Calculated properties

amorphous InGaZnO₄ (a-InGaZnO₄), O atom (bonded to 1 In and 2 Ga; 2.88 Å from the defect) at an O vacancy holding two H (charge 0; as two H on metals; the missing O was bonded to 3 In and 1 Zn; nearest metals In at 1.8 Å, Zn at 2.0 Å, In at 2.2 Å, In at 2.6 Å and Ga at 3.5 Å); LAK on r²SCAN geometries (remark: such values missed their lab check; a learned potential made the glass; includes a lasting rearrangement of the glass); C_Q(¹⁷O) 4.92 MHz